Calculated properties

According to LC-ωPBE-D3(BJ)/SMD//B3LYP-D4, the transformation of SiF3(OAl(OH)2(H2O)) into SiF3(OP(O)(OH)2) by aqueous H3PO4 with release of Al(OH)3(H2O) (solutes in molecular (undissociated) form, 1 M in pure water, implicit solvation only) (remark: checked against only a few measurements) has a reaction Gibbs energy Δ_rG at 25 °C of 52.3 kJ/mol.